formula	symmetry	theory	bulk modulus [GPa]
ordered K0.5Rb2.5CuBr2	C2/m	DFT-r2SCAN	12
Ru2As2TeSe	P-1	PET-OMat-S (machine-learned potential)	124
WFe2Ni5	I4/mmm	DFT-PBEsol	239
Au2Ni2SnBi	Cmcm	PET-OMat-S (machine-learned potential)	94